Computed values

lanthanum fluoride sulfide(11-20) surface (P-6m2, no. 187), 8.2 Å thick film by HSE06 => E_surf 0.8 J/m^2
Y2PdGe (P21/m), (100) surface, 10.8 Å film by LDA (remark: doubtful: it includes the strain energy of another functional's geometry) => E_surf 1.0 J/m^2
In3AlAs4 (P3m1), (11-20) surface, 8.4 Å film by r2SCAN => E_surf 0.5 J/m^2
EuCo2P2 (I4/mmm), (100) surface, 7.6 Å film by r2SCAN => E_surf 1.5 J/m^2
CoCuSn2(11-20) surface (P-6m2, no. 187), 6.0 Å thick film by PET-OMat-S (machine-learned potential) => E_surf 1.0 J/m^2
ScPb2BiO6 (P21/c), (010) surface, 11.7 Å film by N12 (remark: doubtful: it includes the strain energy of another functional's geometry) => E_surf 0.8 J/m^2
BaPtGe3(100) surface (I4mm, no. 107), 9.1 Å thick film by PBEsol => E_surf 0.9 J/m^2
CuCd2InS4(100) surface (I-42m, no. 121), 11.3 Å thick film by PBEsol => E_surf 0.9 J/m^2
ZrPdSn(100) surface (Pnma, no. 62), 13.0 Å thick film by HSE12s (remark: doubtful: it includes the strain energy of another functional's geometry) => E_surf 1.6 J/m^2
ZrPt5Zn4(110) surface (P4/mmm, no. 123), 6.1 Å thick film by PET-OMAD-S (machine-learned potential) => E_surf 1.6 J/m^2
V3W6Cr2(110) surface (C2/m, no. 12), 8.5 Å thick film by PET-OMat-S (machine-learned potential) => E_surf 3.2 J/m^2
Ir3InAl2(110) surface (P4/mmm, no. 123), 8.4 Å thick film by MS1 (remark: doubtful: it includes the strain energy of another functional's geometry) => E_surf 2.2 J/m^2
LaRu2P2(101) surface (I4/mmm, no. 139), 7.5 Å thick film by vdW-DF-cx (remark: doubtful: it includes the strain energy of another functional's geometry) => E_surf 2.0 J/m^2
K2PdF3Br(010) surface (Amm2, no. 38), 19.8 Å thick film by PBEsol => E_surf 0.4 J/m^2
cadmium germanium nitride(010) surface (Pna2_1, no. 33), 6.9 Å thick film by PBEsol => E_surf 1.5 J/m^2
TiNi2Cu(110) surface (P4/mmm, no. 123), 8.6 Å thick film by HSE12 (remark: doubtful: it includes the strain energy of another functional's geometry) => E_surf 1.8 J/m^2